Simulation summary

compound & space group & functional & result \\
\hline
CdClF$_2$K & #123 & HSE06 & calculated minimum direct band gap 5.71 eV; calculated band gap with SOC 4.62 eV \\
CsGdTe$_2$ & #194 & r²SCAN+rVV10 & calculated band-gap energy 1.64 eV \\
Rb2Y2ZrS6 & C2/m & r²SCAN+rVV10 & number of 4p electrons per rubidium atom in filled states 6.0; mean energy of the filled rubidium 4p states measured from the valence band edge -10.13 eV; number of 4d electrons per yttrium atom in filled states 1.8; number of 4d electrons per zirconium atom in filled states 2.5; number of 3p electrons per sulfur atom in filled states 4.9; mean energy of the filled sulfur 3p states measured from the valence band edge -1.64 eV \\
Na2Tl3PuO6 & C2/m & r²SCAN+U & maximum sphere-projected spin moment 1.26 μ_B \\